## bismuth disulfide (space group #12)
PET-OMat-S (machine-learned potential) results
volume: 25.3 Å^3/atom

## hafnium titanate (space group #119)
PBEsol+U results
volume: 12.8 Å^3/atom